Calculated properties

compound, space group, method, result
K2BaSrBr6, P21/c, r2SCAN+rVV10, magnitude of C_Q(Ba) 9.23 MHz; maximum barium nuclear quadrupole resonance (NQR) frequency 4.90 MHz; principal component of the electric field gradient at the strontium site 1.01 ×10²¹ V/m²; electric field gradient asymmetry η at the strontium nucleus 0.92; magnitude of C_Q(Sr) 7.48 MHz; maximum strontium nuclear quadrupole resonance (NQR) frequency 1.16 MHz
C₂₀H₂₆MnN₄O₁₂S₂, "P1̄, #2", r2SCAN+rVV10, Mn magnetic moment 4.22 μ_B